| compound | symmetry | case | method | remark | result |
|---|---|---|---|---|---|
| intermetallic Cr$_{2}$Fe$_{5}$ | I4/mmm | (001) slab, slab thickness = 9.6 Å | r²SCAN | - | density of states within about 0.2 eV of the Fermi energy 0.746 states/eV per atom; spin polarisation of the electronic states near the Fermi level 45.55 % |
| Nb6PtAg | Pm-3 | - | HSE | - | density of states within about 0.4 eV of the Fermi energy 0.842 states/eV per atom |
| Na$_{4}$MoN$_{2}$O$_{2}$ | P$\bar{1}$ | $\mathrm{Cl_{O}}$ (4-fold site), 1 out of 8 | r²SCAN | doubtful: differences from other cells or methods may come from unequal k-meshes, smearings or other settings | largest atomic spin magnetic moment 0.340 Bohr magnetons |
| intermetallic Y$_{2}$Co$_{2}$In | C2/c | - | GGA-PBEsol | - | theoretical E$_{g}$ 0.00 eV |
| Mg5In2Ga | I4/mmm | (100) surface, 11.1 Å film | PET-OMAD-S (machine-learned potential) | - | E$_{surf}$ 0.62 J/m2 |
| PdZrAs$_{2}$ (palladium zirconium arsenide) | - | (100) slab, slab thickness of about 8 Å, surface indexed in the ordered cell | MGGAC | - | density of states within about 0.2 eV of the Fermi energy 0.600 states/eV per atom |
| intermetallic CaPtGa | P$\bar{6}$m2 | - | MS-PBEl | - | theoretical E$_{g}$ 0.00 eV |
| ordered SrPbSi$_{0.75}$Ge$_{0.25}$ | Pm | - | r²SCAN | - | density of states within about 0.4 eV of the Fermi energy 0.495 states/eV per atom; ΔE$_{mix}$ vs. Pnma SrPbSi and Pnma SrPbGe 0.015 meV per atom |
| V$_{3}$B$_{2}$ (vanadium boride) | P4/mbm | $\mathrm{Cu_{V}}$ (6-fold site), 8.33% Cu doping | r²SCAN | - | density of states within about 0.4 eV of the Fermi energy 0.472 states/eV per atom |
| Pt4CuAl3 | Fmmm | (100) surface, 7.9 Å film | GGA-PBEsol | - | theoretical E$_{g}$ 0.00 eV |
| NiCuF$_{6}$ (nickel copper fluoride) | R$\bar{3}$ | (11$\bar{2}$0) slab, slab thickness = 7.3 Å | vdW-DF-cx | doubtful | E$_{vac}$ − E$_{VBM}$ 8.77 eV |
| InBi (indium bismuthide) | P4/nmm | $\mathrm{Te_{Bi}}$, 1 out of 16 | HSE | doubtful: it relaxed to a cell whose proportions differ from the given one's by over 8% | energy of substitution -0.57 eV |
| Hg3Zn2Te5 | C2 | Cd substituting for Hg (site 2 of 2), 1 in 9 | HSE | doubtful: it includes the strain energy of another functional's geometry | energy of substitution -0.61 eV |
| ReSTe | I$\bar{4}$m2 | $\mathrm{Pt_{Re}}$, 1 out of 8 | r²SCAN | - | energy of substitution 1.07 eV |
| YLu5Ru4Ni2 | I4/mmm | - | HSE | - | density of states within about 0.4 eV of the Fermi energy 0.364 states/eV per atom; ΔE$_{mix}$ vs. P4/mmm Y$_{3}$Ru$_{2}$Ni and P4/mmm Lu$_{3}$Ru$_{2}$Ni 2.978 meV per atom |
| scheelite scandium vanadate | - | (001) slab, slab thickness = 5.3 Å | r²SCAN+D3(BJ) | - | E$_{surf}$ 0.86 J/m2 |
| intermetallic Ca$_{2}$MgNi$_{2}$ | Immm | - | GGA-PBEsol | - | elastic Debye temperature θ$_{D}$ 333.0 K |
| Co4Al3Ga5 | P-43m | - | SCAN | doubtful: it includes the strain energy of another functional's geometry | formation enthalpy -0.20 eV atom⁻¹ |
| CaPtGe (calcium platinum germanide) | Imm2 | (100) slab, slab thickness = 4.3 Å | HSE | doubtful | work function Φ 3.13 eV |
| SbAt$_{3}$ | R$\bar{3}$ | - | r²SCAN+D3(BJ) | - | mean atomic volume 44.2 Å³ per atom |
| BaSr$_{5}$O$_{6}$ (barium strontium oxide) | C2/m | - | rigid-ion Morse (force field) | - | mean atomic volume 17.6 Å³ per atom |
| NbMoSi (niobium molybdenum silicide) | P$\bar{6}$2m | $\mathrm{Mn_{Mo}}$, 16.7% Mn doping | HISS | - | density of states within about 0.4 eV of the Fermi energy 0.225 states/eV per atom |
| B$_{7}$P$_{4}$AsSb$_{2}$ | Cm | neutral $\mathrm{V_{Sb}}$ (site 1 of 2), 28-site supercell, all Δμ = 0 relative to the elemental phases | r²SCAN+D3(BJ) | doubtful: it includes the strain energy of another functional's geometry | formation energy E$_{f}$ 4.12 eV |
| LaRhSb$_{2}$ (lanthanum rhodium antimonide) | P4/nmm | - | r²SCAN | - | mean atomic volume 25.3 Å³ per atom |